Calculated properties

Task: estimate the SevenNet-0 (machine-learned potential) result for the (100) facet of Si3C2Ge (C2) (5.1 Å thick film).
Answer: E_surf 0.90 J m-2

Q: What does PBE+D3(BJ) give for the (10-10) facet of Cd3Se2Te (P63mc) (7.6 Å thick film) (remark: doubtful: it includes the strain energy of another functional's geometry)?
A: The E_surf is 0.35 J m-2.